Calculated properties

amorphous Ga-Zn oxide (Ga:Zn = 2:1), O atom (bonded to 4 Ga; to 3 Ga without the defect; 2.65 Å from the defect) at an O vacancy holding two H (charge 0; as two H on metals; the missing O was bonded to 3 Ga; nearest metals Ga at 1.8 Å, Ga at 2.1 Å, Ga at 2.2 Å, Zn at 3.4 Å and Ga at 3.5 Å) by HSE06 on r2SCAN geometries (remark: such values missed their lab check; a learned potential made the glass) -> C_Q(¹⁷O) 4.22 MHz
cubic Y2O3, nitrogen substitutional on oxygen, total magnetization (μB): 2 for q = +3, 1 for q = +2 by r²SCAN (remark: it has rearranged away from the named sites; one charge is never the lowest (negative U); such values missed their lab check) -> effective phonon energy at charge +3, +3/+2 configuration coordinate 36 meV, lattice relaxation energy in charge state +2, starting from the relaxed structure of charge state +3 1.18 eV, Huang–Rhys factor on the q = +2 potential energy surface, starting from the q = +3 structure 29, effective phonon energy at charge +2, +3/+2 configuration coordinate 36 meV, full width at half maximum of the emission band at 0 K for electron capture at charge +3 0.55 eV
gaseous Bi(C9H18NSe2)3 (C9H18NSe2 has SMILES CCCCN(CCCC)C(=[Se])[Se-]), from the crystal with space group P-1, Z = 4 per primitive cell, ordered model of the disordered structure by rev-vdW-DF2 -> electric dipole moment 3.13 D, mean Bi–Se bond distance 2.940 Å
α-cristobalite SiO2(101) slab with 4.9 single Si–OH groups per square nanometer of surface, reaction Zn-O-H* + Zr(NMe2)4 → Zn-O-Zr(NMe2)3* + HNMe2 (next cycle's ligand exchange; following O-H* + ZnMe2 → O-ZnMe* + CH4 and then O-ZnMe* + H2O → O-Zn(OH)* + CH4; the grafted Zn is bonded to one O and one OH of the surface), in-plane supercell area of 1.63 nm² by HSE06-D3(BJ)//r2SCAN+rVV10 with a ωB97M-V cluster correction (remark: not checked against measurements) -> ΔE_ads of the pre-reaction complex (negative when bound) -2.09 eV, reaction energy after byproduct desorption, relative to the separated reactants -1.66 eV, ΔE_rxn from separated reactants to products still adsorbed on the surface -3.01 eV, desorption energy of the gas-phase product 1.36 eV
2L WSi2N4 (parallel, AbBcBbA BcCaCcB), ε_xx = ε_yy = -2%, atomic planes listed from the bottom, A/B/C for anions and a/b/c for cations by HSE06 on r2SCAN+rVV10 geometries (remark: not checked against measurements) -> computed band-gap energy 3.27 eV
Sb substituting for Si at the coincidence interface of tetragonal MoSi2(110) with two sheets of graphene, one solute atom per 0.71 nm², matched at 4:13 surface cells, rotated by 13.9°, graphene strained by 2.1% and 1.8% by r2SCAN+rVV10 (remark: not checked against measurements; an idealized interface, with no sites tried inside the graphene) -> free-surface segregation energy from a substitutional site in bulk MoSi2 (negative if bound) (solute on the graphene fracture surface) 1.61 eV
GaAlSb2 (P-4m2), Ti on Al's site, an ordered alloy by G₀W₀@r2SCAN + r2SCAN+rVV10 relaxation energies (remark: spin-orbit coupling matters here, and is left out; less sure for a partly filled d or f shell; not converged with the cell's size; not checked against measurements) -> donor level (+/0) above E_v 0.53 eV
shorted capacitor of tetragonal (P42/nmc) Hf0.5Zr0.5O2 (100) between O-ended IrO2(100) electrodes, 8 cation planes thick, ordered alloy, clamped to the polar phase's lattice, pseudocubic indices, fourfold axis in the plane along the polar phase's long axis, rutile IrO2 strained to fit the film, abrupt single-domain model by PBEsol with a finer k-mesh on r2SCAN+rVV10 geometries (remark: the same calculation in HSE06 missed its lab check; an electrode reconstructed) -> (φ_n,top + φ_n,bottom)/2 2.21 eV, mean Schottky barrier for holes at the two interfaces 1.92 eV
reaction Rh(Me-amd)(CO)2* → Rh(CO)2* + Me-amd* on Rh(111) precovered with 7.6 CO per nm², 1.57 nm² cell, Me-amd: N,N'-dimethylacetamidinate by r2SCAN+rVV10//rev-vdW-DF2 (remark: the same calculation in rev-vdW-DF2 missed its lab check on clean surfaces' barriers; the slab's lower magnetic state isn't used; it binds differently on the clean surface) -> difference in gas-referenced transition-state energy between the covered and clean surfaces (covered − clean) 1.03 eV
SnSSe (Se/Sn/S, bottom to top) atop monolayer ZrSe2, AbC CaB stacking, bottom-up stacking notation, uppercase anions, strained into a commensurate 1×1 cell by optB86b-vdW (remark: not checked against measurements) -> Δφ (electrostatic potential in vacuum, above minus below) -199.7 mV
cubic GaP, manganese substitutional on gallium, charge 0, spin 2, about C3v symmetry, nucleus: Ga with 4 P at 2.33 to 2.36 Å, 3.9 Å from the atom with the most spin, mean of 6 alike by DD-PBE0 on HSE06 geometries (remark: the isotropic part lacks core polarization) -> ⁶⁹Ga isotropic hyperfine coupling 18.4 MHz, b(⁶⁹Ga) (axial hf term, A∥ = a + 2b) 0.96 MHz
reaction Co(EtCp)2* → Co(cyclo[C(CHCH3)CHCHCHCH])(EtCp)* + H* on Si-terminated CoSi2(111) precovered with 2.7 N(CH3)2 per nm², in-plane cell area 1.49 nm² by rev-vdW-DF2 -> TS C···H distance (bond cleavage) 1.62 Å, imaginary frequency of the transition state (magnitude, rigid slab) 1079 1/cm, net QTAIM charge on the adsorbate in the transition state 0.01 e, ZPE correction to the forward barrier -0.17 eV
cubic Ni3Si (Pm-3m, #221), L12-ordered, fully relaxed [111] tensile test by GGA-PBEsol (remark: the same calculation in r2SCAN missed its lab check; in r2SCAN an instability sets in before the peak) -> ideal tensile strength (first maximum of the true stress) 35.6 GPa
a single Ta adatom at an A step (with a square microfacet) of Re(0001) by GGA-PBEsol (remark: the same calculation in r2SCAN+rVV10 missed its lab check on barriers) -> E_d on the upper terrace (hop mechanism) 0.335 eV, migration barrier along the step bottom, by hopping 0.629 eV, hopping barrier for interlayer transport down the step, measured from the upper-edge site 1.125 eV, E_ES (hopping), descent saddle relative to terrace saddle 1.002 eV, descent saddle-point energy for the exchange mechanism, relative to the upper-edge adsorption site 0.614 eV, additional step-edge barrier for exchange descent, taken as descent saddle energy minus terrace saddle energy 0.491 eV
perovskite BaTiO3 with 1 Mg for Ti and 2 Nb for Ti in 8 formula units, lowest arrangement found, stress-free, space group Cm, pseudocubic axes a ≤ b ≤ c, single domain at 0 K and fixed strain by LDA (remark: the same calculation in r2SCAN+rVV10 missed its lab check; the cell is polar, so this may be a frozen ferroelectric's response) -> static relative permittivity ε_r (lowest principal value) 71.0, principal static dielectric constant ε_2 (ε_1 ≤ ε_2 ≤ ε_3) 91.6, static dielectric constant κ along the highest-permittivity principal axis 103
otherwise H-covered Ge(001)-2×1, reaction AsH2* + H* → AsH* + H2(g) (elimination from an adsorbed fragment; the group's H leaves with the other site's H) at the two atoms of one dimer (Ge-AsH2 and Ge-H), 2.56 nm² cell by RPBE//r2SCAN+rVV10 (remark: not checked against measurements) -> activation barrier 1.51 eV, ΔE‡_overall, largest rise from any state to a subsequent one, desorption step included 1.51 eV
bixbyite In2O3 exposing an adsorbate-free (111) plane, F atom (bonded to 3 In of the surface) of reacted F2 (split into 2 × F (on In)), surface coverage 0.56 nm⁻² by HSE06 ΔSCF on r2SCAN+rVV10 geometries (remark: not checked against measurements; other products may be lower) -> F 1s BE shift (reference: F attached to F in F2 vapor) -6.29 eV
the aqueous cleavage of the Si-As bond of SiH2(OH)-AsH2 (a cluster model of arsenic-doped silicon) by OH⁻ with N(CH3)4⁺, 3 further explicit waters, etchant at 1 mol/L, its parts already together, associative path by PBE0-D3(BJ)/SMD//B3LYP-D4 (remark: this method missed its lab check) -> Gibbs free energy of the reactant complex relative to the separated reactants at 25 °C -23.8 kJ/mol, ΔG‡(TS1) vs. separated reactants (Si–O formation + H transfer, 25 °C) 36.5 kJ/mol, G_rel of the 1st intermediate (adduct, T = 25 °C, referenced to separated reactants) -4.3 kJ/mol, ΔG(IM2) relative to isolated reactants (bond cleaved, new group on central atom, T = 25 °C) -41.4 kJ/mol, Gibbs free energy of TS3 (H transfer) relative to the separated reactants at 25 °C -30.7 kJ/mol, Gibbs free energy of the product complex relative to the separated reactants at 25 °C -67.0 kJ/mol
a-Ga-Zn-O (cation ratio Ga:Zn = 1:5), O atom (bonded to 4 Zn; 3.79 Å from the defect) at interstitial H (charge -1; as a hydroxyl; nearest metals Zn at 2.3 Å, Zn at 2.5 Å, Zn at 2.8 Å, Zn at 3.0 Å and Zn at 3.4 Å) by HSE06 on r2SCAN geometries (remark: such values missed their lab check; a learned potential made the glass; metals trap two of the electrons, and in HSE06 such forms are almost never as stable as charge +1; includes a lasting rearrangement of the glass; the sign means little, as η is near 1) -> C_Q(¹⁷O) 2.86 MHz
bare Pnma-NiSi(010) (shortest cell edge along b), O atom (bonded to C; one of 2 alike) of intact adsorbed CoCp(CO)2, surface coverage 0.89 nm⁻² by PBEsol ΔSCF on r2SCAN+rVV10 geometries (remark: not checked against measurements; the thin slab distorts; the surface is metastable, as it has a lower form; partly dissociated, with a bond stretched by over 18%) -> ΔE_B(O 1s) + Φ(adsorbate-free surface), relative to gaseous (C5H5)Co(CO)2, O bonded to C -2.52 eV
BN (F-43m), vanadium (V, which isn't a vacancy) on B's site, charge -1, spin 3/2, about C3v symmetry, nucleus: N with 4 B at 1.53 to 1.57 Å, 4.03 Å from the atom with the most spin, mean of 3 alike by HSE06 -> p-projected spin magnetization within the atom's PAW sphere 0.004 electrons
Ni(CO)4/O3 process for Ni, Ni(CO)4(g) + 4 O3(g) → Ni(s) + 4 CO2(g) + 4 O2(g) by r2SCAN+rVV10//rev-vdW-DF2 (remark: this method missed its lab check, putting depositions too far uphill) -> reaction energy (electronic) -17.18 eV, Gibbs free energy change at 200 °C for gaseous reactants and products each at 1 bar -18.68 eV, Gibbs free energy change at 300 °C for gaseous reactants and products each at 1 bar -19.02 eV, Gibbs free energy change at 400 °C for gaseous reactants and products each at 1 bar -19.35 eV
interstitial O near the interface of amorphous ZrO2 on amorphous Al2O3, 5.3 Å into the amorphous ZrO2 from interface 1, bonded to 3 Zr at charge +2, bonded to 3 Zr at charge -2 by HSE06 (remark: one site in one model; a metastable level; the glass itself may hold the carrier; the defect moves or rebonds away from this site; not converged with the cell's size; its depth differs with its charge; this method missed its lab check) -> thermodynamic charge-state transition energy (+2/+1) measured from the valence band top of amorphous ZrO2 0.93 eV, CTL (+2/+1) depth below the a-ZrO2 CBM 4.13 eV, thermodynamic charge-state transition energy (+2/+1) measured from the valence band top of amorphous Al2O3 0.96 eV, CTL (+2/+1) depth below the a-Al2O3 CBM 4.48 eV
bare Mo(110), band of the antisymmetric C-H stretch of CH3 bonded to C (the highest in wavenumber of 3 such; one mode per cell) at the reacting site after the step ZnEt2 → ZnEt* + Et*, 1.1 nm² cell by rev-vdW-DF2 (remark: such values missed their lab check in r2SCAN+rVV10; the product may have lower forms) -> harmonic frequency ω 3034 1/cm